DFT results

crystal  symmetry  system  method  remark  result
MnPbBa2O6  P-3m1  spins parallel  PBEsol  -  lattice constant a 5.785 Å; lattice constant c 5.462 Å; density 6.638 g/cm³; mean distance to the nearest neighbour 2.100 Å
AlAgNiTa  F-43m  -  SCAN  doubtful: it includes the strain energy of another functional's geometry  formation energy -0.04 eV/atom
C26H10N4Te4  P-1  -  vdW-DF2  doubtful: it includes the strain energy of another functional's geometry  formation energy 0.10 eV/atom
TiWS4  P-6m2  -  rev-vdW-DF2  -  formation energy -1.13 eV/atom
BaSiH6  Fm-3m  -  MGGAC  -  hole mass (harmonic mean over directions) 0.849 m_e
Cu3FeHf4  Pmmm  +2.4% biaxial strain in the (001) plane  PBEsol  -  magnetic moment 0.02 μB/atom
Mo2TaZrS8  Pmm2  +1% biaxial strain in the (010) plane  MS-PBEl  -  calculated band gap 0.00 eV
TiReSe4  Cmmm  -  PBEsol+DMFT  -  largest lasting moment of a d shell in the paramagnet 0.114 μB; largest instantaneous moment of a d shell 1.542 μB; mass enhancement of the quasiparticles 1.035
C6H16Al2Cl4N2  P-1  at 1 GPa  HSE06+D3(BJ)  -  calculated band gap 7.03 eV
PtIr  I4_1/amd  -  r2SCAN  -  elastic constant C13 242.5 GPa; elastic constant C33 491.0 GPa; elastic constant C44 163.7 GPa; Poisson's ratio (Hill average) 0.305; longitudinal speed of sound in a polycrystal 4.876 km/s; transverse speed of sound in a polycrystal 2.584 km/s
Cu2CaO2  I4_1/amd  -  PBEsol+U  -  volume 12.8 Å³/atom
Ge2SnSSe2  P-3m1  -  PBEsol  -  calculated band gap 0.00 eV
TiSn3SSe7  Pm  -0.8% biaxial strain in the (001) plane  r²SCAN+rVV10  -  reflectance at 589 nm 29.89 %; refractive index at 589 nm 3.159; extinction coefficient at 589 nm 0.851; refractive index at 193 nm 2.023; extinction coefficient at 193 nm 2.330
MnAg2SeO6  R3  spins up-up-down  PBEsol  -  mean distance to the nearest neighbour 1.940 Å
In5CoLa  P4/mmm  +1.5% shear strain between [100] and [001]  PBEsol  -  density of states within about 0.2 eV of the Fermi level 0.385 states/eV per atom; energy relative to the unstrained cell 0.569 meV/atom; shear stress 0.539 GPa
ZnPt2Fe  P4/mmm  -1.2% biaxial strain in the (001) plane  SOGGA  doubtful  magnetocrystalline anisotropy (positive for an easy axis) 0.212 meV/atom; magnetocrystalline anisotropy per volume (positive for an easy axis) 2.530 MJ/m³
Cd2PbSTe2  Imm2  +1% biaxial strain in the (001) plane  PBEsol  -  calculated band gap 0.96 eV
Cu7Nb  Fm-3m  -  vdW-DF2  doubtful: it includes the strain energy of another functional's geometry  formation energy 0.29 eV/atom
WZr4N5  R-3m  -  PBEsol  -  volume 11.4 Å³/atom
BiPd2  Cmc2_1  on the lattice of Pd2Sb  r2SCAN  -  mean distance to the nearest neighbour 2.685 Å; mean distance from the Bi site to its first shell of neighbours 2.745 Å
GaVCu2O4  P-6m2  -  BEEF-vdW  -  formation energy -1.49 eV/atom
TiGe2  Pnma  on the lattice of WGe2  r2SCAN  -  mean distance to the nearest neighbour 2.568 Å; mean distance from the Ti site to its 9 nearest neighbours 2.696 Å
Cu5Pd  P-62m  -  WC  -  density of states within about 0.2 eV of the Fermi level 0.350 states/eV per atom
V4WC5  P3m1  -  AM05  doubtful: it includes the strain energy of another functional's geometry  formation energy 0.01 eV/atom